DFT (PBEsol) run on SnInRh₂, (100)-cut slab, approximately 9 Å thick, {110} in cubic notation, with iron replacing the outermost indium finished: net magnetic moment = 0.50 μB per atom
HSE12s run on SnNi₆Te₂(100) surface in I4mm, 5.6 Å slab (remark: doubtful: it includes the strain energy of another functional's geometry) finished: surface energy = 1.14 J/m²
r²SCAN+D3(BJ) run on MoTaHf₂Si₂ in Pmc2₁, vanadium atom occupying a tantalum lattice site, substituted fraction x = 1/4 finished: density of states within about 0.4 eV of the Fermi level = 0.282 states/eV per atom
EAM (force field) run on CuPt₂Ti in P4/mmm finished: lowest optical phonon at the zone centre (negative if imaginary) = 92.28 cm⁻¹